{"compound": "tetragonal NiRhIr₂", "space_group": "#119", "method": "DFT-r2SCAN", "first-neighbor distance r(Ni–Ir) [Å]": 2.65, "first-neighbor distance r(Rh–Ir) [Å]": 2.65}
{"compound": "monoclinic CsSbO₂", "space_group": "#15", "method": "DFT-r2SCAN", "conduction-band density-of-states effective mass [m_e]": 1.7, "effective density of states in the conduction band at room temperature [cm⁻³]": 5.8e+19, "spacing of the two lowest CBs [eV]": 0.77, "effective mass (holes) [m_e]": 3.4, "mdh* [m_e]": 9.6, "valence-band effective DOS at room temperature [cm⁻³]": 7.5e+20}
{"compound": "tetragonal MgZr₃Pd₄", "space_group": "#139", "method": "DFT-r2SCAN", "zz component of the Mg electric-field-gradient tensor in its principal axis system [×10²¹ V/m²]": 0.31, "asymmetry parameter η of the Mg EFG tensor": 0.00, "abs(CQ) for Mg [MHz]": 1.51, "maximum magnesium nuclear quadrupole resonance (NQR) frequency [MHz]": 0.454, "zz component of the Pd electric-field-gradient tensor in its principal axis system [×10²¹ V/m²]": 1.15, "asymmetry parameter η of the Pd EFG tensor": 0.80}
{"compound": "orthorhombic Nb₁₂PtZn₃", "space_group": "#47", "method": "DFT-r2SCAN", "ρλ figure of merit along the worst transport axis [×10⁻¹⁶ Ω m²]": 20.2}
{"compound": "rhombohedral Rh₃ZnIn₃", "space_group": "#166", "method": "DFT-r2SCAN", "unscreened Drude plasma frequency ħω_p [eV]": 3.95, "ħω of the lowest plasmon [eV]": 12.30, "LSPR quality factor −ε′/ε″ (λ = 633 nm)": 0.45, "solar absorptance αs (opaque) [%]": 39, "luminous transmittance T_lum for a 10 nm thin film [%]": 30, "bandwidth of hyperbolic dispersion [eV]": 0.00}
{"compound": "trigonal Gd₂H₂IBr₃", "space_group": "#156", "system": "155Gd Mössbauer effect", "method": "r²SCAN+rVV10", "⟨δ⟩ relative to the SmPd₃ source [mm/s]": 0.62}
{"compound": "tetragonal La₂Ni₃RhGa₄", "space_group": "#115", "method": "DFT-r2SCAN", "ε′(633 nm)": -4.2, "imaginary part of the dielectric function at 633 nm": 21}
{"compound": "K2CeO3", "space_group": "C2/m", "method": "DFT-r2SCAN", "E_f [eV atom⁻¹]": -2.64}